{"formula": "CuNiAgIn2", "sg": "Cm", "xc": "HSE06", "near-Fermi-level density of states (DOS, window half-width ≈ 0.4 eV) [states/eV per atom]": 0.351}
{"formula": "Pd2Nb", "sg": "C2/m", "xc": "HSE06", "near-Fermi-level density of states (DOS, window half-width ≈ 0.4 eV) [states/eV per atom]": 0.495}
{"formula": "Nb6C2ON3", "sg": "Cm", "case": "-2.4% biaxial strain in the (001) plane", "xc": "HSE06", "near-Fermi-level density of states (DOS, window half-width ≈ 0.4 eV) [states/eV per atom]": 0.115, "E(ε) − E(0) [meV atom⁻¹]": 25.49, "direction-averaged in-plane stress σip (positive for tension) [GPa]": -15.29}
{"formula": "Sn2Rh2Ca", "sg": "Fmmm", "xc": "r2SCAN+rVV10", "near-Fermi-level density of states (DOS, window half-width ≈ 0.4 eV) [states/eV per atom]": 0.404}
{"formula": "PtNiZn2Y2Ge4", "sg": "C222", "xc": "WC", "near-Fermi-level density of states (DOS, window half-width ≈ 0.4 eV) [states/eV per atom]": 0.238}
{"formula": "Ca6La3SrBa2", "sg": "I4mm", "xc": "r²SCAN", "near-Fermi-level density of states (DOS, window half-width ≈ 0.4 eV) [states/eV per atom]": 1.418}
{"formula": "YRh2Ga2", "sg": "Fmmm", "xc": "GGA-PBEsol", "near-Fermi-level density of states (DOS, window half-width ≈ 0.4 eV) [states/eV per atom]": 0.475}
{"formula": "Nb3Au", "sg": "Pm-3n", "xc": "MS-PBEl", "near-Fermi-level density of states (DOS, window half-width ≈ 0.4 eV) [states/eV per atom]": 1.147}
{"formula": "TaNb2C2", "sg": "P4/mbm", "xc": "AM05", "near-Fermi-level density of states (DOS, window half-width ≈ 0.4 eV) [states/eV per atom]": 0.429, "energy of mixing ΔE_mix (reference states: Nb3C2 and Ta3C2, both in space group P4/mbm) [meV atom⁻¹]": -6.507}
{"formula": "In2ZrHf3", "sg": "P-3m1", "xc": "revTPSS", "near-Fermi-level density of states (DOS, window half-width ≈ 0.4 eV) [states/eV per atom]": 0.985}
{"formula": "CuAgSrSi2", "sg": "F222", "xc": "vdW-DF-cx", "near-Fermi-level density of states (DOS, window half-width ≈ 0.4 eV) [states/eV per atom]": 0.321}
{"formula": "Zn2Au8ScHf", "sg": "P-1", "xc": "HSE12s", "near-Fermi-level density of states (DOS, window half-width ≈ 0.4 eV) [states/eV per atom]": 0.289}
{"formula": "Ag3Zr6TiHf2", "sg": "Cmmm", "case": "under biaxial strain of +3% in the (001) plane, other dimensions fixed", "xc": "r2SCAN+SOC", "near-Fermi-level density of states (DOS, window half-width ≈ 0.4 eV) [states/eV per atom]": 0.902}
{"formula": "W3Nb5", "sg": "R32", "xc": "WC", "near-Fermi-level density of states (DOS, window half-width ≈ 0.4 eV) [states/eV per atom]": 1.085}
{"formula": "Mo6BGe2", "sg": "P-31m", "xc": "r²SCAN", "near-Fermi-level density of states (DOS, window half-width ≈ 0.4 eV) [states/eV per atom]": 0.639, "ω_max(Γ) of the simulation cell [cm^-1]": 650.1}
{"formula": "SnZn4AuCuLa2Ge", "sg": "Amm2", "xc": "r2SCAN+D3(BJ)", "near-Fermi-level density of states (DOS, window half-width ≈ 0.4 eV) [states/eV per atom]": 0.372, "energy of mixing ΔE_mix (reference states: La2CuAuZn4Ge2 and La2CuAuZn4Sn2, both in space group Amm2) [meV atom⁻¹]": -2.318}
{"formula": "Zr6Mo2TiN3", "sg": "C2/m", "xc": "WC", "near-Fermi-level density of states (DOS, window half-width ≈ 0.4 eV) [states/eV per atom]": 0.707}
{"formula": "Ti3NbC", "sg": "Pm-3m", "xc": "HSE06", "near-Fermi-level density of states (DOS, window half-width ≈ 0.4 eV) [states/eV per atom]": 0.809, "ω_max(Γ) of the simulation cell [cm^-1]": 607.8}
{"formula": "PdWHf2", "sg": "Cmmm", "xc": "r²SCAN", "near-Fermi-level density of states (DOS, window half-width ≈ 0.4 eV) [states/eV per atom]": 0.659}
{"formula": "Sn2CoCr3", "sg": "P4mm", "xc": "GGA-PBEsol", "near-Fermi-level density of states (DOS, window half-width ≈ 0.4 eV) [states/eV per atom]": 1.016, "spin polarization around the Fermi energy [%]": 11.22, "largest atomic spin magnetic moment [Bohr magnetons]": 2.548}
{"formula": "Ta2ZrHfSe8", "sg": "C2/m", "xc": "MS0", "near-Fermi-level density of states (DOS, window half-width ≈ 0.4 eV) [states/eV per atom]": 0.346}
{"formula": "Hg7Se4Te3", "sg": "R3m", "case": "at the lattice parameters of Pb7Se4Te3", "xc": "r²SCAN", "near-Fermi-level density of states (DOS, window half-width ≈ 0.4 eV) [states/eV per atom]": 0.089}
{"formula": "A15 Nb3Pt", "sg": "Pm-3n", "xc": "GGA-PBEsol", "near-Fermi-level density of states (DOS, window half-width ≈ 0.4 eV) [states/eV per atom]": 1.085, "GH [GPa]": 89.37, "polycrystalline Young's modulus (Hill) [GPa]": 236.7, "c11 [GPa]": 410.8, "c12 [GPa]": 131.8, "c44 [GPa]": 65.82}
{"formula": "IrRuCo2Sc2", "sg": "C2/m", "xc": "HSE06", "near-Fermi-level density of states (DOS, window half-width ≈ 0.4 eV) [states/eV per atom]": 0.404, "spin polarization around the Fermi energy [%]": -11.08, "ω_max(Γ) of the simulation cell [cm^-1]": 336.0, "largest atomic spin magnetic moment [Bohr magnetons]": 2.203}
{"formula": "Ag3Cu2Sr", "sg": "R3m", "xc": "PBEsol+D3(BJ)", "near-Fermi-level density of states (DOS, window half-width ≈ 0.4 eV) [states/eV per atom]": 0.433}
{"formula": "Al2Ga4N4SbP", "sg": "Cm", "case": "(100)-plane biaxial strain: -1.5%", "xc": "GGA-PBEsol", "near-Fermi-level density of states (DOS, window half-width ≈ 0.4 eV) [states/eV per atom]": 0.126, "E(ε) − E(0) [meV atom⁻¹]": 5.832, "direction-averaged in-plane stress σip (positive for tension) [GPa]": -4.463}
{"formula": "Ru3CoY2P4", "sg": "C222", "xc": "GGA-PBEsol", "near-Fermi-level density of states (DOS, window half-width ≈ 0.4 eV) [states/eV per atom]": 0.502, "GH [GPa]": 103.9, "polycrystalline Young's modulus (Hill) [GPa]": 261.0, "ω_max(Γ) of the simulation cell [cm^-1]": 424.8, "energy of mixing ΔE_mix (reference states: YCo2P2 and YRu2P2, both in space group I4/mmm) [meV atom⁻¹]": 28.15, "polycrystalline Poisson's ratio ν (Hill average)": 0.255}
{"formula": "Zn2CaSi2", "sg": "I4/mmm", "xc": "r2SCAN+SOC", "near-Fermi-level density of states (DOS, window half-width ≈ 0.4 eV) [states/eV per atom]": 0.184}
{"formula": "Ni2MgAsP", "sg": "Fmm2", "xc": "OFR2", "near-Fermi-level density of states (DOS, window half-width ≈ 0.4 eV) [states/eV per atom]": 0.453}
{"formula": "InAu2Ca", "sg": "I4/mmm", "xc": "GGA-PBEsol", "near-Fermi-level density of states (DOS, window half-width ≈ 0.4 eV) [states/eV per atom]": 0.366, "ω_max(Γ) of the simulation cell [cm^-1]": 207.9}
{"formula": "Ru4Cr3V", "sg": "Im-3m", "xc": "PBEsol+SOC", "near-Fermi-level density of states (DOS, window half-width ≈ 0.4 eV) [states/eV per atom]": 1.321, "largest atomic spin magnetic moment [Bohr magnetons]": 1.858, "maximum absolute local orbital moment [Bohr magnetons]": 0.018}
{"formula": "HfZr2N3", "sg": "P-6m2", "case": "on the lattice of HfNb2N3", "xc": "BEEF-vdW", "near-Fermi-level density of states (DOS, window half-width ≈ 0.4 eV) [states/eV per atom]": 0.313}